Task: estimate the r2SCAN+rVV10 result for VMoSe4 (P-6m2).
Answer: cell volume per atom 20.6 Å3/atom

Q: What does HSE06 give for AlInPBi (Pmm2) (remark: without LO-TO splitting)?
A: The top zone-centre optical mode is 356 1/cm.